Computed values

We ran r2SCAN meta-GGA on tetragonal SrAg₄As₂ [P4₂/mnm] and found that its states at the Fermi level per eV per atom of its element (Sr 4d) is 0.10, its states at the Fermi level per eV per atom of its element (Ag 4d) is 0.042, its states at the Fermi level per eV per atom of its element (As 4s) is 0.019 and its states at the Fermi level per eV per atom of its element (As 4p) is 0.28.